The nearest metal to an H on metal at interstitial H (charge -1) in non-crystalline In–Ga–Zn oxide with [In]:[Ga]:[Zn] = 2:3:1 was studied in LAK ΔSCF on r2SCAN geometries (remark: not checked against measurements; a learned potential made the glass; most sites include a lasting rearrangement of the glass; most sites probably have a lower form), where its site-to-site variation (1σ) in the Ga 2p core-level shift across the 15 sites where the atom in question is Ga equals 0.26 eV.

Within HSE06 ΔSCF on r2SCAN geometries, a metal with a share of the trapped electrons at interstitial H (charge -1; with two electrons trapped on metals) in non-crystalline In–Ga–Zn oxide with [In]:[Ga]:[Zn] = 1:3:6 (remark: not checked against measurements; a learned potential made the glass; some sites may ionize in a larger cell; some sites include a lasting rearrangement of the glass; most sites are probably less stable than at charge +1) is found to have a site-to-site variation (1σ) in the Ga 2p core-level shift across the 11 sites where the atom in question is Ga of 0.22 eV.